Simulation summary

| Formula | Space group | System | Functional | Result |
|---|---|---|---|---|
| CdSn5O6 | Pmm2 | Sb substituting for Sn (site 2 of 3), 1 in 10 | PET-OMat-S (machine-learned potential) | ΔE_sub 0.49 eV |
| Cs3Rb5Pb2Cl12 | #155 | - | PET-MAD-S 1.6+D3(BJ) (machine-learned potential) | Hill shear modulus 9.03 GPa; Hill Young's modulus E_H 22.92 GPa; maximum zone-centre vibrational frequency of the computational cell 210.8 cm⁻¹; excess enthalpy over a mechanical mixture of R-3c Cs4PbCl6 and R-3c Rb4PbCl6 -0.591 meV per atom; Poisson's ratio (Voigt–Reuss–Hill average) 0.269; longitudinal wave velocity of the polycrystalline aggregate 2.810 km s⁻¹ |
| Sn2CGe | #31 | N incorporated on the C sublattice, 1 in 8 | DFT (PBEsol) | ΔE_sub -0.83 eV |
| VNbO4 | I41md | (110) surface, 9.4 Å film | DFT (PBEsol) | density of electronic states g(E) within roughly 0.2 eV on either side of the Fermi level 0.421 states/eV per atom; spin polarisation of the electronic states near the Fermi level 89.60 %; largest local spin magnetic moment μ_spin 1.386 μ_B |